monoclinic Hf3O8Si (P2/m), at p = 10 GPa | GLLB-SC | CBM effective mass: 0.71 m_0
In8SSe3Te4, two-dimensional crystal | PBEsol | CBM effective mass: 0.18 m_0
SnGeN2 (Ima2), -1.5% biaxial strain in the (001) plane | LDA | CBM effective mass: 0.26 m_0
rhombohedral AlInN4Y2 (R3m) | PBE | CBM effective mass: 0.36 m_0
Ga4N3F3 (C2) | PBEsol | CBM effective mass: 0.20 m_0
tetragonal AlLa2O6Sc (P4/mmm) | PBEsol | CBM effective mass: 0.56 m_0
orthorhombic GeSi3 (Pmm2), at p = 1 GPa | PBE (remark: doubtful) | CBM effective mass: 0.33 m_0
monoclinic MgO5Zn4 (Cm), under biaxial strain of +1% in the (100) plane | PBE | CBM effective mass: 0.18 m_0
orthorhombic Mo2S3Te (Imm2) | r2SCAN+rVV10 | CBM effective mass: 0.61 m_0
tetragonal InN4ScY2 (P4mm) | PBE | CBM effective mass: 0.23 m_0
Hf3N2O3 (Cmcm), +0.75% uniaxial strain along [001] | PBE | CBM effective mass: 0.91 m_0
rhombohedral Ag3BrS (R3) | PBEsol | CBM effective mass: 0.21 m_0